Within DFT (LDA), a bilayer of α-In2Se3-type Ga2Te3 (fourfold side down) on α-In2Se3-type Ga2Te3 (fourfold side up) in AcBbA AbBcA stacking (sites lettered from the bottom, anions in capitals) (remark: not checked against measurements; rough, as the gap is nearly or fully closed; a layer's own planes slip at some shifts, so it may keep its form only by symmetry) is found to have an E − E(AcBbA BcCaB) of 89.67 meV per unit cell and an interlayer spacing d (between the facing atomic planes) of 4.165 Å.

the reaction SiH2I2* → SiH2I* + I* on Ni-terminated δ-Ni2Si(100) (axes b < a < c) precovered with 5.7 I per nm² (1.05 nm² cell) was studied in RPBE//rev-vdW-DF2 (remark: an adsorbed state may be short-lived; a lower path, on which other bonds change too, may exist), where its E_a of the reverse step, with the products adsorbed apart as the reference equals 0.65 eV.

Within HISS + one-dimensional multiphonon theory with HSE06 coupling, the point defect Ti_Zr in monoclinic zirconium(IV) oxide (net spin 2 μB at charge +2 and 1 μB at charge +1) (remark: the same atoms are lower as another defect; the host also self-traps holes; from an extrapolated curve; such values missed their lab check badly, and real capture can be far faster) is found to have a hole capture cross section by direct multiphonon emission at 300 K for the defect in charge state +1 of 6.8e-18 cm².

Within DFT-r2SCAN, N on O's site in HfO2 (space group Pca21) (on the O site with 4 Hf neighbours at a mean 2.18 Å, net spin 0 μB at charge +5 and 1 μB at charge +4, in a metastable form at charge +4) (remark: it has rearranged away from the named sites; one charge is never the lowest (negative U); an unsure charge correction; one vibration describes it poorly; a lower structure may be missing; such values missed their lab check) is found to have a 1D effective phonon energy ħΩ, charge +5, +5/+4 CCD of 50 meV, a S_HR in charge state +4, from the geometry of charge state +5 of 120 and a 1D effective phonon energy ħΩ, charge +4, +5/+4 CCD of 34 meV.

Within DFT-HSE06, the point defect W_i in hafnium(IV) silicate (HfSiO4) (space group I41/amd) (with the pure elements as reservoirs) (remark: a lower state may be missing; a hybrid suits this metal reservoir poorly; not checked against measurements) is found to have a formation energy at the VBM for charge state +4 of -5.83 eV.

The band of the Hf-N stretch of N bonded to two C and Hf (mixed with the rock of CH3 bonded to N; symmetric N-C stretch of CH3 bonded to N; the higher in wavenumber of 2 such; one mode per cell) at the reacting site after the step O-H* + HfCp(NMe2)3 → O-Hf(C5H5)(NMe2)2* + HNMe2 on α-cristobalite SiO2(101) with 4.9 single silanols per nm² (1.6 nm² cell) was studied in DFT-PBEsol (remark: not checked against measurements; the product may have lower forms; rough, from few k-points), where its integrated IR absorption intensity per cell, summed over both in-plane polarisations equals 19 km/mol.

aluminum and tungsten co-doped ZrO2, antipolar orthorhombic phase (Pbca), at 12.5% and 6.25% of cation sites, respectively (stress-free, one quasi-random Zr26Al4W2O64 cell) was studied in r2SCAN+rVV10, where its average Bader charge of Al equals 2.60 e, its average Bader charge of Zr equals 2.68 e, its average Bader charge of W equals 3.13 e and its average Bader charge of O equals -1.35 e.

a regular Hf-O bond near the interface of amorphous HfO2 on monolayer WSe2 (2.4 Å into the amorphous HfO2 from interface 1, total charge 0, reaction: Hf-O + HF → Hf-F + H-O) was studied in r2SCAN+rVV10 (remark: one path at one site in one model; not checked against measurements), where its E_IS − E(site⁰) − E(HF, gas) equals -0.75 eV, its energy of the transition state with respect to the neutral site plus free HF equals 0.31 eV and its relative energy of the final state (zero: separated neutral site and HF gas molecule) equals -1.10 eV.